orthorhombic CdLi₂TeI₂ [Imm2] by perturbation theory for the dielectric response (r2SCAN) → ε∞ (polaron model input) 4.16
Zn5Sb2Br4 [C2] by perturbation theory for the dielectric response (r2SCAN) → ε∞ (polaron model input) 5.84
hexagonal sodium calcium phosphide (NaCaP) [P6̄2m] by perturbation theory for the dielectric response (r2SCAN) → ε∞ (polaron model input) 6.92
hexagonal lithium iodide by perturbation theory for the dielectric response (r2SCAN) → ε∞ (polaron model input) 3.07
orthorhombic sodium zinc sulfide (Na₂ZnS₂) [Ibam] by perturbation theory for the dielectric response (r2SCAN) → ε∞ (polaron model input) 3.99
monoclinic bismuth palladium niobium oxide (BiPdNbO₅) [Pm] by perturbation theory for the dielectric response (r2SCAN) → ε∞ (polaron model input) 6.87